Simulation summary

- cubic Ni4In5Sn3 in P-43m, No. 215: SOGGA formation enthalpy -0.24 eV/atom
- rhombohedral BeCd2ZnSe4 in R3m, No. 160: GGA-PBEsol formation enthalpy -0.57 eV/atom
- tetragonal Cs2CaI4 in I4/mmm, No. 139: HSE (remark: doubtful: it includes the strain energy of another functional's geometry) formation enthalpy -1.81 eV/atom
- monoclinic La2Ga2TeSe3 in Pm, No. 6: GGA-PBEsol formation enthalpy -1.34 eV/atom